r2SCAN run on tetragonal CaTc2F11 (No. 140) finished: magnetization M = 0.36 μ_B/atom
r²SCAN+rVV10 run on Rb2PdVS4 (Fddd) finished: magnetization M = 0.00 μ_B/atom
r²SCAN+rVV10 run on tetragonal BaSr2AlO (No. 123) finished: magnetization M = 0.00 μ_B/atom
r²SCAN+U run on CsRb2PuF6 (P21/c) finished: magnetization M = 0.50 μ_B/atom
r2SCAN run on CrFe2Rh2 (C2/c) finished: magnetization M = 0.75 μ_B/atom
r2SCAN run on monoclinic Ba2Ru3O8 (No. 12) finished: magnetization M = 0.00 μ_B/atom
r²SCAN+U+rVV10 run on MnIF (P21/c) finished: magnetization M = 0.00 μ_B/atom
r²SCAN+U run on monoclinic RbAcCoO4 (No. 11) finished: magnetization M = 0.00 μ_B/atom
r2SCAN run on orthorhombic Hf2ZrCo4Si4 (No. 71) finished: magnetization M = 0.18 μ_B/atom
r²SCAN+U run on triclinic CaCo2(P2O7)2 (No. 1) finished: magnetization M = 0.00 μ_B/atom
r²SCAN+rVV10 run on tetragonal Y2Bi (No. 139) finished: magnetization M = 0.39 μ_B/atom
r2SCAN run on Tl2FePuO8 (P-1) finished: magnetization M = 0.50 μ_B/atom
r²SCAN+U run on triclinic NaTi4O8 (No. 2) finished: magnetization M = 0.08 μ_B/atom
r2SCAN run on monoclinic Am2BN2I (No. 11) finished: magnetization M = 0.00 μ_B/atom
r2SCAN run on orthorhombic Ca2NiRhSb2 (No. 72) finished: magnetization M = 0.00 μ_B/atom
r²SCAN+rVV10 run on trigonal RbMgPuBr6 (No. 163) finished: magnetization M = 0.56 μ_B/atom
r2SCAN run on hexagonal Gd2Tl (No. 194) finished: magnetization M = 0.00 μ_B/atom
r2SCAN run on tetragonal Zr4MnCu (No. 124) finished: magnetization M = 0.00 μ_B/atom
r2SCAN run on monoclinic Co4GeN (No. 15) finished: magnetization M = 0.00 μ_B/atom
r2SCAN run on orthorhombic Sc6Mg5Bi (No. 65) finished: magnetization M = 0.00 μ_B/atom
r2SCAN run on tetragonal Ag2Cu2O3 (No. 141) finished: magnetization M = 0.00 μ_B/atom
r²SCAN+U+rVV10 run on triclinic TlCdFe2Br8 (No. 1) finished: magnetization M = 0.00 μ_B/atom
r2SCAN run on tetragonal Hf2FePd9 (No. 123) finished: magnetization M = 0.00 μ_B/atom
r2SCAN run on ScPuS3 (Pnma) finished: magnetization M = 1.00 μ_B/atom
r²SCAN+rVV10 run on KHg2F8 (C2/m) finished: magnetization M = 0.00 μ_B/atom
r2SCAN run on rhombohedral CaLa3 (No. 166) finished: magnetization M = 0.00 μ_B/atom
r²SCAN+rVV10 run on orthorhombic Rb2TaNiSe4 (No. 70) finished: magnetization M = 0.00 μ_B/atom
r²SCAN+rVV10 run on BaAgPuS3 (Cmcm) finished: magnetization M = 0.83 μ_B/atom
r2SCAN run on cubic Hf6AuGa (No. 200) finished: magnetization M = 0.05 μ_B/atom
r²SCAN+U run on rhombohedral Na2GaPuBr6 (No. 146) finished: magnetization M = 0.50 μ_B/atom
r²SCAN+U+rVV10 run on BaMoCl6 (R-3) finished: magnetization M = 0.25 μ_B/atom
r2SCAN run on cubic Ba2ZrTcO6 (No. 225) finished: magnetization M = 0.00 μ_B/atom